LC-ωPBE-D3(BJ)/SMD//B3LYP-D4 with no outer waters and a literature proton hydration energy gives the aqueous half-reaction [MnCl4(H2O)2]⁻ + e⁻ ⇌ [MnCl4]²⁻ + 2 H2O (remark: the same calculation in ωB97M-V/SMD missed its lab check; the method's mean absolute error on like measurements is 0.44 V) a standard-state reduction potential referenced to SHE of 1.49 V.
harmonic transition-state theory on rev-vdW-DF2 gives H₂* + Cl* → HCl* + H* on the mixed nitrogen–titanium-terminated (100) surface of TiN (remark: this method missed its lab check on barriers; freeing the products takes more than this barrier; a reactant or product has no intact minimum) a log10 of the forward reaction rate per site in s⁻¹ at unit coverages and 200 °C of -5.9, a log10 of the forward reaction rate per site in s⁻¹ at unit coverages and 300 °C of -2.7 and a log10 of the forward reaction rate per site in s⁻¹ at unit coverages and 400 °C of -0.4.